DFT results

Q: What does HSE06 ΔSCF on r2SCAN geometries give for a fluorine atom occupying a tellurium lattice site (F(Te)) in zinc blende CdTe (charge +1, atom: Te with 4 Cd at 2.76 to 2.87 Å, 5.4 Å from the defect) (remark: such values missed their lab check, which had only other elements)?
A: The Te 3d XPS chemical shift relative to the defect-free host is 0.38 eV.